First-principles data

We ran N12 on the (101) La$_2$Hf$_2$O$_5$Se$_2$ surface (I4/mmm) (d$_{slab}$ = 12.0 Å) and found that its electron affinity is 2.4 eV.
When Au$_{\mathrm{Co}}$ (site 5 of 6) in Ir$_3$Co$_{11}$ (P$\bar{6}$m2) (9.09% Au substitution) is calculated with PBEsol, the density of states within about 0.4 eV of the Fermi level is 1.140 states/eV per atom, the spin polarisation near the Fermi level is -23.59 %, the net spin moment of the cell is 16.15 μB and the largest spin moment on one atom is 1.706 μB.
When a neutral B vacancy (site 1 of 2) in CaCr2B6 (Immm) (27-atom cell) is calculated with LDA, the density of states within about 0.4 eV of the Fermi level is 0.414 states/eV per atom.
When the (10-10) surface of Cs3F2Cl (P-3m1) (15.2 Å film) is calculated with HSE06, the electron affinity is 1.0 eV.